Computed values

Compound	Symmetry	Theory	Remark	Result
ThRhSb	F-43m	r2SCAN + SOC	The undoped crystal's own electrons and holes change the coefficient by 10 μV/K or more up to 10¹⁹ per cm³ at 900 K, and the second set's often at heavier doping and lower temperature too. Those values hang on the gap, and on giving electrons and holes the same relaxation time. HSE06 gives these bands a gap of 1.15 eV	thermoelectric power of the undoped crystal at 600 K with density-of-states scattering -184 uV/K; thermoelectric power of the undoped crystal at 900 K with density-of-states scattering -208 uV/K
Ga2GeO4F2	Pnma	r²SCAN	-	mean Ga on-site force constant 318 N/m; mean Ge on-site force constant 567 N/m; mean O on-site force constant 288 N/m; mean F on-site force constant 147 N/m